First-principles data

SrCaNb2O6 [No. 123] was studied in MACE-MPA-0 (machine-learned potential), where its mean atomic volume equals 13.4 Å3/atom.

Within PBE+U, Ba3V3C2O12 [No. 189] is found to have a mean atomic volume of 13.6 Å3/atom.

Within r2SCAN, Ga2Al3PSb4 [R3m] (-1% biaxial strain in the (0001) plane) is found to have a mean atomic volume of 26.9 Å3/atom.

Within TPSS, CuAsF4 [No. 166] is found to have a mean atomic volume of 12.2 Å3/atom.